Computed values

NaCl-type HgS by PET-OMAD-S (machine-learned potential) => energy relative to the R3m structure 114.0 meV/atom
indium nitride InN in P6₃/mmc by r2SCAN50 (remark: doubtful: it includes the strain energy of another functional's geometry) => energy relative to the R3m structure 405.8 meV/atom